Calculated properties

Au (space group I4/mmm); r2SCAN meta-GGA; density of states N(E) averaged over approximately E_F ± 0.2 eV 0.268 states/eV per atom; mean Fermi velocity ⟨v_F⟩ 14.59 10⁵ m/s; elastic stiffness coefficient c11 141.0 GPa; elastic stiffness coefficient c13 145.7 GPa; elastic stiffness coefficient c44 31.09 GPa
Al2CoSO8 (space group Cmmm), biaxial ε_∥ = -1.6%, (001) plane; r2SCAN meta-GGA; largest local spin magnetic moment μ_spin 0.754 μ_B; average in-plane stress (σ_xx + σ_yy)/2 (tensile > 0) -8.100 GPa